α-cristobalite SiO2(101) with a surface OCH3 density of 4.9 nm⁻², MoOCl4 adsorbed, A = 1.63 nm² per cell | ωB97M-V//r²SCAN+rVV10 (remark: not checked against measurements) | molecular adsorption energy (negative if bound): -0.81 eV
bare Cu(110), tricarbonyl(trimethylenemethane)ruthenium adsorbed on a full inhibitor layer of aniline (bound by aniline → C6H6N* + ½ H2; 3.7 per nm²), 1.08 nm² cell | optB88-vdW//r²SCAN+rVV10 (remark: not checked against measurements) | molecular adsorption energy (negative if bound): -0.76 eV
bare tungsten(110), bis(tert-butylimido)bis(dimethylamido)molybdenum adsorbed on a full inhibitor layer of butanethiol (bound by BuSH → C4H9S* + ½ H2; 6.1 per nm²), A = 1.48 nm² per cell | optB88-vdW//r²SCAN+rVV10 (remark: not checked against measurements) | molecular adsorption energy (negative if bound): -0.82 eV
Si0.5Ge0.5(100) with OH on each dimer's Si and H on its Ge, on alternate sides of the row, MoOCl4 adsorbed, A = 1.22 nm² per cell | optB88-vdW//r²SCAN+rVV10 (remark: not checked against measurements; an electron probably moves on adsorption; one random arrangement of the alloy) | molecular adsorption energy (negative if bound): -1.81 eV
Cl- and NH-capped β-Si3N4(0001) (6.0 and 6.0 sites/nm², respectively), MoF6 adsorbed, A = 1.50 nm² per cell | rev-vdW-DF2//r²SCAN+rVV10 (remark: not checked against measurements) | molecular adsorption energy (negative if bound): -0.19 eV
amorphous HfO2 with 6.7 OH per nm², (dimethylamino)dimethyl(octyl)silane adsorbed, 2.39 nm² cell | optB88-vdW//r²SCAN+rVV10 (remark: not checked against measurements; includes a rearrangement of the surface; one patch of a glass that a learned potential made) | molecular adsorption energy (negative if bound): -2.05 eV
bare TiN(100) slab, tricarbonyl(1,3-cyclohexadiene)ruthenium adsorbed on a full inhibitor layer of 3-hexyne (bound by hexyne → C6H9* + ½ H2; 2.8 per nm²), less one molecule per cell,, A = 1.78 nm² per cell | optB88-vdW//r²SCAN+rVV10 (remark: not checked against measurements) | molecular adsorption energy (negative if bound): -1.04 eV
bare Ru(0001), HfCl4 adsorbed on a full inhibitor layer of CF3C2H4SH (bound by CF3C2H4SH → C3H4SF3* + ½ H2; 5.7 per nm²), less one molecule per cell,, 1.57 nm² cell | r²SCAN+rVV10 (remark: not checked against measurements; the reference layer relaxed to a lower form) | molecular adsorption energy (negative if bound): -0.43 eV
amorphous Al2O3 surface with 7.2 F atoms per nm², tetrakis(tert-butoxo)hafnium adsorbed, A = 2.22 nm² per cell | rev-vdW-DF2//r²SCAN+rVV10 (remark: not checked against measurements; includes a rearrangement of the surface; one patch of a glass that a learned potential made; the slab has a lower form) | molecular adsorption energy (negative if bound): -2.27 eV
hydroxylated (0001) face of hexagonal La2O3 at an areal OH density of 10.0 nm⁻², tetrakis(dimethylamido)hafnium adsorbed on a full inhibitor layer of butanethiol (bound by BuSH + OH* → C4H9S* + H2O; 5.8 per nm²), less one molecule per cell,, A = 1.20 nm² per cell | ωB97M-V//r²SCAN+rVV10 (remark: not checked against measurements; the slab has a lower form; the surface has many forms, and lower ones may exist) | molecular adsorption energy (negative if bound): -0.89 eV
θ-TaN(0001) terminated by a full layer of NH at the next N sites, MoO2Cl2 adsorbed, A = 0.89 nm² per cell | optB88-vdW//r²SCAN+rVV10 (remark: not checked against measurements; crowded by its periodic images; its electronic state is in doubt; the adsorbed molecule is an ion) | molecular adsorption energy (negative if bound): -0.82 eV
native oxide of tungsten, modeled as amorphous WO3 with 4.1 OH per nm², MoO2Cl2 adsorbed on a full inhibitor layer of butylphosphonic acid (bound by BuPO3H2 + OH* → PC4H10O3* + H2O; 1.4 per nm²), A = 1.46 nm² per cell | rev-vdW-DF2//r²SCAN+rVV10 (remark: not checked against measurements; includes a rearrangement of the surface; one patch of a glass that a learned potential made) | molecular adsorption energy (negative if bound): -0.58 eV
bare WC(0001), ending in W, MoO2Cl2 adsorbed, 0.88 nm² cell | optB88-vdW//r²SCAN+rVV10 (remark: not checked against measurements; a bond of the adsorbed molecule is much longer than in the gas; a lower, reacted state exists; a structure isn't fully relaxed) | molecular adsorption energy (negative if bound): -4.09 eV
disordered RuO2 layer on Ru(0001), with 3.8 OH per nm² (a model of ruthenium's native oxide), bis(cyclopentadienyl)cobalt adsorbed, A = 1.57 nm² per cell | r²SCAN+rVV10 (remark: not checked against measurements; crowded by its periodic images; one patch of a glass that a learned potential made; the adsorbed molecule is an ion) | molecular adsorption energy (negative if bound): -2.33 eV
unpassivated (111)-oriented CoSi2 with a terminal Si-Co-Si trilayer, tricarbonyl(trimethylenemethane)ruthenium adsorbed on a full inhibitor layer of (dimethylamino)trimethylsilane (bound by SiMe3(NMe2) → SiC5H14N* + H*; 2.7 per nm²), A = 1.10 nm² per cell | r²SCAN+rVV10 (remark: not checked against measurements) | molecular adsorption energy (negative if bound): -0.49 eV
Si(100)-(2×1), with one H on each dimer atom, carrying the product of Si-H* + MoCp2H2 → Si-MoH2(C5H5)* + CpH, H2 adsorbed, A = 1.18 nm² per cell | HSE06-D3(BJ)//r²SCAN+rVV10 (remark: not checked against measurements; the precursor's own reaction is doubtful) | molecular adsorption energy (negative if bound): -0.06 eV